Computed values

- the reaction Ir(MeCp)(cod)* → Ir(cod)* + (MeCp)* on Ir(211) precovered with 7.7 NH per nm², 1.82 nm² cell, cod: 1,5-cyclooctadiene: rev-vdW-DF2 Ir-C distance in the transition state (breaking bond) 2.72 Å, magnitude of the transition state's imaginary frequency (rigid slab) 200 cm-1, net Bader charge on the adsorbate in the transition state -0.49 e, zero-point correction to the forward barrier -0.08 eV